DFT results

Calculations on the reaction Hf* + 4 F* + 3 Ga(NMe2)3(g) → Hf vacancy + HfF(NMe2)3(g) + 3 GaF(NMe2)2(g) at a top Hf atom (originally bonded to 5 F and 1 O) on amorphous HfO2 (6.7 F nm⁻²) (1.19 nm² supercell) with ωB97M-V//r2SCAN+rVV10 (remark: r2SCAN+rVV10 missed its lab check on which materials etch; one patch of a glass that a learned potential made; the surface is metastable, as it has a lower form) yield an overall reaction energy per atom removed of 5.83 eV. Calculations on the etch reaction MgO(s) + 2 Hacnac(g) → Mg(acnac)2(g) + H2O(g) (acnac = 4-iminopent-2-en-2-olate) of MgO in its bulk form (space group Fm-3m) with RPBE//r2SCAN+rVV10 (remark: only r2SCAN+rVV10 has a lab check's verdict) yield an overall reaction energy per atom removed of 0.34 eV.